{"compound": "Tb2Zn2Ga3", "space_group": "Cmcm", "method": "r2SCAN", "crystallographic density D_x [g cm⁻³]": 8.05, "energy relative to competing phases [meV per atom]": 7, "DOS(E_F) [per eV per atom]": 0.28}
{"compound": "orthorhombic LiO₂", "method": "r2SCAN", "crystallographic density D_x [g cm⁻³]": 2.41, "energy relative to competing phases [meV per atom]": 40, "E_coh [eV per atom]": 3.41}
{"compound": "Rb2ZrTe3", "space_group": "P21/c", "method": "r2SCAN+rVV10", "crystallographic density D_x [g cm⁻³]": 4.70, "energy relative to competing phases [meV per atom]": -30, "E_coh [eV per atom]": 3.75}
{"compound": "CdRhCe", "space_group": "#63", "method": "r2SCAN", "crystallographic density D_x [g cm⁻³]": 8.91, "energy relative to competing phases [meV per atom]": -3, "E_coh [eV per atom]": 4.13, "DOS(E_F) [per eV per atom]": 1.11}
{"compound": "monoclinic BaBiO3", "space_group": "C2/m", "method": "r2SCAN", "crystallographic density D_x [g cm⁻³]": 7.90, "energy relative to competing phases [meV per atom]": -21, "E_coh [eV per atom]": 4.56, "observed": "BaBiO3 (orthorhombic): density = 7.88 g/cm³"}
{"compound": "AlMnTa", "space_group": "#63", "method": "r2SCAN", "crystallographic density D_x [g cm⁻³]": 9.73, "energy relative to competing phases [meV per atom]": -26, "E_coh [eV per atom]": 5.24, "DOS(E_F) [per eV per atom]": 0.59}
{"compound": "KAsO3", "space_group": "P212121", "method": "r2SCAN", "crystallographic density D_x [g cm⁻³]": 3.07, "energy relative to competing phases [meV per atom]": 10, "E_coh [eV per atom]": 4.08}
{"compound": "Cu₄Sm₃Ge₄", "space_group": "#71", "method": "r2SCAN", "crystallographic density D_x [g cm⁻³]": 8.27, "energy relative to competing phases [meV per atom]": -2, "DOS(E_F) [per eV per atom]": 0.20}
{"compound": "VAl8", "space_group": "I4/mmm", "method": "r2SCAN", "crystallographic density D_x [g cm⁻³]": 3.14, "energy relative to competing phases [meV per atom]": 91, "E_coh [eV per atom]": 3.77, "DOS(E_F) [per eV per atom]": 0.49}
{"compound": "CoScSi", "space_group": "#129", "method": "r2SCAN", "crystallographic density D_x [g cm⁻³]": 4.85, "energy relative to competing phases [meV per atom]": 40, "E_coh [eV per atom]": 5.22, "DOS(E_F) [per eV per atom]": 0.52}
{"compound": "LiKSe", "space_group": "#129", "system": "NM calculation", "method": "r2SCAN", "crystallographic density D_x [g cm⁻³]": 2.84, "E_coh [eV per atom]": 3.06}
{"compound": "Nd3Ni6Ga2", "space_group": "Im-3m", "method": "r2SCAN", "crystallographic density D_x [g cm⁻³]": 8.42, "energy relative to competing phases [meV per atom]": 15, "DOS(E_F) [per eV per atom]": 0.73}
{"compound": "TaGe", "space_group": "#62", "method": "r2SCAN", "crystallographic density D_x [g cm⁻³]": 11.88, "energy relative to competing phases [meV per atom]": 216, "E_coh [eV per atom]": 6.04, "DOS(E_F) [per eV per atom]": 0.61}
{"compound": "PtNb₃₆Si₂₃", "space_group": "#25", "method": "r2SCAN", "crystallographic density D_x [g cm⁻³]": 7.26, "energy relative to competing phases [meV per atom]": 33, "E_coh [eV per atom]": 6.45, "DOS(E_F) [per eV per atom]": 0.56}
{"compound": "InMg₂N", "space_group": "#194", "method": "r2SCAN", "crystallographic density D_x [g cm⁻³]": 4.35, "energy relative to competing phases [meV per atom]": 53, "E_coh [eV per atom]": 3.22, "DOS(E_F) [per eV per atom]": 0.24}
{"compound": "MgLaCa", "space_group": "#129", "method": "r2SCAN+rVV10", "crystallographic density D_x [g cm⁻³]": 3.32, "energy relative to competing phases [meV per atom]": 23, "E_coh [eV per atom]": 2.81, "DOS(E_F) [per eV per atom]": 0.79}